| formula | space group | system | method | result |
|---|---|---|---|---|
| Heusler AlIr<sub>2</sub>Mn | - | - | DFT-PBEsol | density of states within about 0.2 eV of the Fermi energy 0.603 states/eV per atom; mean magnitude of the group velocity on the Fermi surface 2.457 10⁵ m/s; DOS spin polarization near E<sub>F</sub> 97.92 %; maximum local spin moment 3.366 μ_B |
| MoSSe | P21/m | on the lattice of ZrSSe | DFT (LDA) | density of states within about 0.2 eV of the Fermi energy 0.935 states/eV per atom |